Crystal & Space group & System & Method & Remark & Result \\
\hline
monoclinic HfO$_2$ & #14 & C$_{O}$–C$_{O}$ complex, charge -1, spin 1/2, on the O site with 4 Hf at a mean 2.20 Å and the O site with 3 Hf at a mean 2.08 Å, about C1 symmetry, nucleus: Hf with 6 O at 2.07 to 2.27 Å and 1 C at 2.35 Å, 3.7 Å from the atom with the most spin & DD-PBE0 on HSE06 geometries & - & net spin on the atom (in its Voronoi cell) 0.051 electrons \\
gas-phase dissociative attachment (e + PH(CF$_3$) → CF$_3$ + PH⁻) & - & - & ωB97M-V//ωB97X-D3(BJ) & not checked against measurements & thermochemical threshold energy at 0 K 1.92 eV \\
the reaction Ta(CH3CH(CH2)CH3)I4* → Ta(CH3C(CH2)CH3)I4* + H* on Al-terminated Al3Ta(110) & - & - & harmonic transition-state theory on rev-vdW-DF2 & this method missed its lab check on barriers & log10 of the forward rate constant in s⁻¹ (200 °C) 2.1; log10 of the forward rate constant in s⁻¹ (300 °C) 4.1; log10 of the forward rate constant in s⁻¹ (400 °C) 5.5; log10 of the backward rate constant in s⁻¹ (300 °C, per site at unit coverages) 9.7 \\
bare C54-TiSi2(001) & - & C atom (bonded to 3 H and Si; one of 3 alike) of intact adsorbed SiMe3(NMe2), coverage 0.64 per nm² & PBEsol ΔSCF on r²SCAN+rVV10 geometries & not checked against measurements; the thin slab distorts; the surface is metastable, as it has a lower form; a bond of the surface opens; the hole is probably overscreened in this small cell; a charge-transfer final state, so the main line may lie higher & core-level C 1s binding-energy shift (relative to C bonded to 3 H and Si in gaseous SiMe3(NMe2), after adding the adsorbate-free surface's work function) -0.36 eV \\
reaction Mo(N(CH3)2)(NH2)* + H* → Mo(NH2)* + HN(CH3)2* on Mo/N-terminated β-Mo2N(001) & - & - & RPBE//rev-vdW-DF2 & this method puts whole depositions too far uphill & reaction energy (each species adsorbed separately) 0.93 eV \\
pair of neutral K and Co atoms in vacuum & - & pair potential normalized to the Coulomb repulsion of the bare nuclei, lowest electronic state obtained & scalar-relativistic r²SCAN & not checked against measurements; r2SCAN's free Co atom has a configuration that isn't the lowest in CCSD(T) & screening function (2.4 Å apart) -0.000331 \\
Σ27 (552)[1-10] symmetric tilt grain boundary in fcc Rh & - & - & LAK + Landauer transport & the same calculation in r2SCAN missed its lab check & specific resistance 0.427 fΩ m²; mean electron reflection probability 49.5 %; Landauer conductance per area 1.159 ×10¹⁵ S/m² \\
hydrogen-terminated 4H-SiC(000-1) surface with bilayer-high steps & - & band of the Si-H stretch of SiH bonded to three C (one mode per cell) at the reacting site before the step SiH2(g) + H* → SiH3* (at a surface Si atom at a step's edge; with very narrow terraces), cell area 2.6 nm² & r²SCAN+rVV10 & - & mean length of the stretching bonds 1.496 Å; Cartesian force constant between the bond's two atoms (along the bond) 14.9 eV/Å² \\
OH-terminated amorphous SiO$_2$ (4.1 OH nm⁻²) & - & etch step (*O)2Si(OH)2 + H3PO4(g) → (*O)Si(OH)2(OPO(OH)2) + *OH (H3PO4 breaking the Si-O back bond; once the site has reacted with 1 H2O), reacting Si initially has O nearest neighbors at 1.61, 1.63, 1.63 and 1.63 Å and loses its bond to the one at 1.63 Å, 1.45 nm² cell & rev-vdW-DF2//r²SCAN+rVV10 & not checked against measurements; one patch of a glass that a learned potential made; one site of one small amorphous model; the surface is metastable, as it has a lower form & adsorption energy before reaction (negative if bound) -1.40 eV; reaction energy (from the separated reactants to the product) -0.92 eV; reaction energy (from the separated reactants to the product, at the best site found) -1.14 eV \\
cubic O$_3$Y$_2$ & - & As$_{i}$ defect & r²SCAN with HSE06 band edges & a lower state may be missing & zero phonon line (hole capture at charge -1) 3.10 eV; relaxation energy (hole capture at charge -1) 1.49 eV; emission width at 300 K (hole capture at charge -1) 0.70 eV \\
gas-phase dissociative electron attachment e⁻ + BCl2(Me-amd) → BCl2 + Me-amd⁻ & - & Me-amd: N,N'-dimethylacetamidinato & PBE0-D3(BJ)//ωB97X-D3(BJ) & not checked against measurements & thermochemical threshold energy at 0 K 3.68 eV \\
F segregated at the Σ9 (114)[1-10] symmetric tilt grain boundary in fcc Ir & - & most stable solute configuration, Γ = 1/1.25 atoms/nm² & r2SCAN & - & shortest F-Ir distance from the solute 2.06 Å; Bader charge of the F solute -0.65 e; Voronoi volume of the F solute 16.2 Å³ \\
B$_4$VY & #55 & relaxed using the r2SCAN functional, c the shortest axis and b the longest & r²SCAN with spin–orbit coupling & - & ballistic conductance per area (across the (111) plane) 0.191 ×10¹⁵ S/m² \\
pair of neutral H and Lu atoms in vacuum & - & energetically lowest electronic state obtained & scalar-relativistic r²SCAN & - & energy of the next electron configuration found above the lowest (0.3 Å apart) 0.13 eV; energy of the next electron configuration found above the lowest (0.35 Å apart) 0.18 eV; energy of the next electron configuration found above the lowest (0.4 Å apart) 0.25 eV; energy of the next electron configuration found above the lowest (0.45 Å apart) 0.29 eV; energy of the next electron configuration found above the lowest (0.5 Å apart) 0.04 eV; energy of the next electron configuration found above the lowest (0.6 Å apart) 0.54 eV \\
rock-salt Al$_{0.67}$Sc$_{0.33}$N with 18.8% of the cations replaced by Zn and 6.25% of the N atoms removed for charge neutrality & - & no applied stress, one SQS realization with cell contents Al$_{23}$Sc$_{16}$Zn$_9$N$_{45}$ & r²SCAN+rVV10 & this method missed its lab check & energy relative to the wurtzite phase 45.6 meV per formula unit \\
MoS$_2$(0001) slab & #194 & 2H polytype, 24.9 Å slab, relaxed in the 1×1 cell, cut between atomic planes 3.10 Å apart, with S outermost on both sides, for the outermost S atom & r²SCAN+rVV10 & - & outward displacement from the bulk site 0.00 Å; lateral displacement from the bulk site 0.00 Å; Bader charge -0.65 e; shortest S-Mo distance 2.404 Å \\